Simulation summary

Task: estimate the r2SCAN meta-GGA result for Ti2Ta2VC5 in No. 139.
Answer: theoretical density 9.09 g cm⁻³ and N(EF) 0.31 per eV per atom

Task: estimate the r2SCAN+rVV10 result for Tl2SiAs2 in No. 15.
Answer: theoretical density 7.53 g cm⁻³, cohesive energy Ec 3.16 eV/atom and N(EF) 0.101 per eV per atom

Task: estimate the r2SCAN+rVV10 result for Ba2BiNbN2 in C2/m (no spin).
Answer: theoretical density 5.41 g cm⁻³ and cohesive energy Ec 4.93 eV/atom

Task: estimate the DFT (PBE) result for Tb3Pd4Ge4 in No. 71.
Answer: theoretical density 9.44 g cm⁻³, energy above the lowest-energy combination of other phases -1 meV per atom and N(EF) 0.66 per eV per atom

Task: estimate the DFT (PBE) result for TlCr5Te8 in No. 12.
Answer: theoretical density 6.57 g cm⁻³, energy above the lowest-energy combination of other phases 3 meV per atom, cohesive energy Ec 3.21 eV/atom and N(EF) 0.20 per eV per atom

Task: estimate the r2SCAN meta-GGA result for RbPbBr3 in R-3.
Answer: theoretical density 4.24 g cm⁻³, energy above the lowest-energy combination of other phases 25 meV per atom and cohesive energy Ec 2.95 eV/atom

Task: estimate the r2SCAN meta-GGA result for Li3Sr4H12 in No. 139.
Answer: theoretical density 3.03 g cm⁻³, cohesive energy Ec 2.60 eV/atom and N(EF) 0.049 per eV per atom

Q: What does r2SCAN meta-GGA give for FeAl2O4 in Fd-3m?
A: The theoretical density is 4.29 g cm⁻³, the energy above the lowest-energy combination of other phases is 48 meV per atom and the cohesive energy Ec is 6.04 eV/atom.
When it is measured, the density is 4.265 g/cm³ (hercynite, X-ray density).

Q: What does r2SCAN meta-GGA give for Ni2O3 (nickel(III) oxide) in No. 148?
A: The theoretical density is 6.14 g cm⁻³, the energy above the lowest-energy combination of other phases is -28 meV per atom and the cohesive energy Ec is 4.65 eV/atom.
Measurements on Ni2O3 (phase not stated) find a density of 4.8 g/cm³.

Q: What does r2SCAN meta-GGA give for TiNbMn2Co4 in No. 166?
A: The theoretical density is 7.82 g cm⁻³, the cohesive energy Ec is 4.86 eV/atom and the N(EF) is 0.40 per eV per atom.

Task: estimate the r2SCAN meta-GGA result for Li5ScS4 in No. 166 (spin polarisation off).
Answer: theoretical density 2.04 g cm⁻³ and cohesive energy Ec 4.02 eV/atom

Task: estimate the r2SCAN+rVV10 result for NaNi2AlO6 in No. 8 (spin polarisation off).
Answer: theoretical density 4.39 g cm⁻³ and cohesive energy Ec 4.87 eV/atom

Task: estimate the DFT (PBE) result for Ir5Cd2ZnB2 in No. 127.
Answer: theoretical density 15.37 g cm⁻³, cohesive energy Ec 5.30 eV/atom and N(EF) 0.31 per eV per atom

Task: estimate the DFT (PBE) result for Ti3AuO in No. 221.
Answer: theoretical density 8.39 g cm⁻³, energy above the lowest-energy combination of other phases -47 meV per atom, cohesive energy Ec 5.71 eV/atom and N(EF) 0.89 per eV per atom

Q: What does r2SCAN meta-GGA give for ReCoB in Pnma?
A: The theoretical density is 14.48 g cm⁻³, the energy above the lowest-energy combination of other phases is 27 meV per atom, the cohesive energy Ec is 6.37 eV/atom and the N(EF) is 0.62 per eV per atom.

Q: What does DFT (PBE) give for NpPdPb in P63/mmc?
A: The theoretical density is 13.85 g cm⁻³, the energy above the lowest-energy combination of other phases is 22 meV per atom, the cohesive energy Ec is 4.13 eV/atom and the N(EF) is 1.93 per eV per atom.